DFT results

According to r²SCAN+rVV10, ordered Hf0.5Zr0.5S3 [Pm, #6] has a magnetic moment of 0.0 Bohr magnetons per atom. According to r²SCAN+D4, GePtS [Pca21, #29] has a magnetic moment of 0.0 Bohr magnetons per atom.